Calculated properties

At the DFT (r2SCAN) level, an O atom (neighbours Ga at 1.79 Å (which has 3 O), Zn at 1.92 Å (4 O), In at 2.15 Å (5 O); 2.66 Å from the defect) at an O vacancy (charge +1; the missing O was bonded to 1 In and 2 Ga; nearest metals Ga at 1.9 Å, In at 2.2 Å, Ga at 2.6 Å, Zn at 3.2 Å and Zn at 3.3 Å) in InGaZnO4 in a low-density amorphous state at 4.75 g/cm³ (remark: a learned potential made the glass; this form is never the stable one in HSE06) shows a site-projected s spin magnetisation (PAW sphere) of 0.006 electrons and a p-orbital spin population in the atom's PAW sphere of 0.056 electrons.